{"formula": "GaAlO3", "sg": "R32", "xc": "r2SCAN", "electron effective mass m* [m_0]": 0.32}
{"formula": "LaLuAl2O6", "sg": "I-42m", "xc": "r2SCAN", "electron effective mass m* [m_0]": 0.67}
{"formula": "Ba3O2S", "sg": "I4/mmm", "xc": "PW91", "electron effective mass m* [m_0]": 0.46}
{"formula": "matlockite-type BaFI", "sg": "P4/nmm", "xc": "r2SCAN", "electron effective mass m* [m_0]": 0.47}
{"formula": "tetragonal bismuthyl bromide", "sg": "P4/nmm", "case": "(001) plane strained biaxially by +2.4%, remaining dimensions unchanged", "xc": "r2SCAN", "electron effective mass m* [m_0]": 0.37}
{"formula": "Li2AgSbBr6", "sg": "Fm-3m", "xc": "r2SCAN", "electron effective mass m* [m_0]": 0.28}
{"formula": "pyrochlore-type scandium pyrosilicate", "case": "at 6 gigapascals", "xc": "r2SCAN", "electron effective mass m* [m_0]": 1.77}
{"formula": "Ga3Al2B3N8", "sg": "Pmm2", "xc": "PBE+D3(BJ)", "electron effective mass m* [m_0]": 0.39}
{"formula": "PbSi5C4Ge2", "sg": "R3", "xc": "LDA", "remark": "doubtful: the gap is so narrow that the bands may be inverted", "electron effective mass m* [m_0]": 0.37}
{"formula": "HfSnO4", "sg": "Pmmm", "case": "using the HfTiO4 cell parameters", "xc": "PBEsol", "electron effective mass m* [m_0]": 0.36}
{"formula": "CuBiAsCl", "sg": "R3m", "xc": "LDA", "remark": "doubtful", "electron effective mass m* [m_0]": 0.08}
{"formula": "PbGa2O4", "sg": "Cc", "case": "(001) plane strained biaxially by +1.5%, remaining dimensions unchanged", "xc": "LDA", "remark": "doubtful", "electron effective mass m* [m_0]": 0.90}
{"formula": "LiLaMo2O8", "sg": "I-4", "xc": "mBJ", "electron effective mass m* [m_0]": 2.60}
{"formula": "Mo4SSe7", "sg": "P3m1", "case": "+0.5% isotropic strain within the (0001) plane", "xc": "GFN1-xTB (tight binding)", "remark": "doubtful: it relaxed to a cell whose proportions differ from the given one's by over 8%", "electron effective mass m* [m_0]": 0.88}
{"formula": "MgZnO2", "sg": "P3m1", "case": "-1% biaxial strain in the (0001) plane", "xc": "LDA", "electron effective mass m* [m_0]": 0.29}
{"formula": "rubidium hexafluorobismuthate", "sg": "R-3", "xc": "LDA", "electron effective mass m* [m_0]": 0.97}